First-principles data

a single Al adatom on bare TiN(100)
functional: r2SCAN+rVV10
shortest adatom–N bond length at the global-minimum site: 1.91 Å
adsorption height at the most stable site, measured from the clean surface's topmost atom: 1.85 Å
Bader charge in the ground-state adsorption site: 0.41 e
size of the adatom's Hirshfeld spin moment at its lowest-energy binding site: 0.00 μ_B